When TiW(PO4)3 [R3c] is calculated with r2SCAN+U, the energy above hull is 7 meV/atom and the density is 3.71 g/cm³. When Bi10 Ca2 O17 [Cm] is calculated with r2SCAN+rVV10, the electrons per atom (filled shells, Bi 6s) is 1.7, the band centre from the valence band top (filled shells, Bi 6s) is -8.41 eV, the electrons per atom (filled shells, Bi 6p) is 1.5, the band centre from the valence band top (filled shells, Bi 6p) is -3.53 eV, the electrons per atom (filled shells, O 2p) is 5.0 and the band centre from the valence band top (filled shells, O 2p) is -2.44 eV. We ran r2SCAN+rVV10 on Dy2 Rb2 S6 U1 [C2/m] and found that its electron effective mass is 27.00 m_e. We ran r²SCAN on Li4 Pa1 S5 [I4/m] and found that its magnetisation is 0.062 T and its spin polarisation at Fermi level is -80 %.